Simulation summary

r2SCAN predicts that TbCoSi [No. 62] (remark: With all its spins parallel, the crystal lies 35 meV per spin above this order in r2SCAN, which is far less than in the model. So its spins don't follow the model, and none of these values can be relied on) has a mean Co spin moment together with the spin it induces in its surroundings of 0.75 Bohr magnetons. r2SCAN gives La₂NiCoO₆ [No. 14] a mean Ni spin moment together with the spin it induces in its surroundings of 1.67 Bohr magnetons and a mean Co spin moment together with the spin it induces in its surroundings of 1.32 Bohr magnetons. r2SCAN predicts that YTiIrO₆ [No. 15] has a mean Ir spin moment together with the spin it induces in its surroundings of 1.94 Bohr magnetons. r2SCAN+rVV10 predicts that AgCrTe₂ [No. 160] has a mean Cr spin moment together with the spin it induces in its surroundings of 3 Bohr magnetons.